{"formula": "CuGaSe2 containing 10^19 Be atoms/cm³, grown at 880 °C, anion richness 0.62 (0 = anion-poor, 1 = anion-rich) and copper share 1", "xc": "HSE (33% exact exchange) defect energies with mass action", "supersaturation [eV]": -0.447}
{"formula": "solid solution of 30 mol% AlAs in GaAs, Be-doped at a level of 10^19.65 cm⁻³, grown under hydrogen (10^−1 bar, 900 °C, anion share 0.6) and thermally annealed at 400 °C", "xc": "VASP (PBEsol with hybrid band edges)", "supersaturation [eV]": -0.141}
{"formula": "10^15.4 cm⁻³ Mg-doped InP from growth at 600 °C and anion share 0.7", "xc": "HSE (33% exact exchange) defect and phase energies in mass action", "supersaturation [eV]": -0.632}
{"formula": "CuGaSe2 with 27% CuGaS2, doped with 10^18 cm⁻³ Na, grown at 575 °C with anion share 0.9 and copper share 0.9 and 10^0 bar of hydrogen", "xc": "VASP (PBEsol)", "remark": "hydrogen from H2 or its compound with the anion, whichever gives it the lower chemical potential", "supersaturation [eV]": -0.0946}
{"formula": "GaAs–GaP alloy (20% GaP) doped with Zn to 10^19.7 cm⁻³ and grown at 1000 °C at anion share 0.4", "xc": "VASP (PBEsol with hybrid band edges)", "supersaturation [eV]": -0.161}
{"formula": "GaAs–GaP alloy (40% GaP) doped with Be to 10^17.9 cm⁻³ and grown at 600 °C at anion share 0.7", "xc": "HSE (33% exact exchange) defect and phase energies in mass action", "supersaturation [eV]": -0.229}
{"formula": "CuGaS2 with 40% CuAlS2, doped with 10^16 cm⁻³ K, grown at 950 °C with anion share 1 and copper share 1", "xc": "VASP (PBEsol)", "supersaturation [eV]": 0.428}
{"formula": "MgTe–ZnTe alloy (48% ZnTe) doped with Li to 10^17.65 cm⁻³ and grown at 600 °C at anion share 1", "xc": "VASP (PBEsol with hybrid band edges)", "supersaturation [eV]": -0.362}
{"formula": "4H polytype of SiC containing 10^17 Ga dopant atoms/cm³ after growth at 1425 °C with anion share 0.8", "xc": "HSE06 defect energies in mass action", "supersaturation [eV]": -0.551}